With DFT-r2SCAN, we obtain for a copper-for-zirconium substitution in ZrSiO₄ (zirconium(IV) silicate) in No. 141 (remark: the spin is unsure; this charge state isn't settled) a local moment on the Cu atom (charge 0, in its PAW sphere) of 0.98 μB.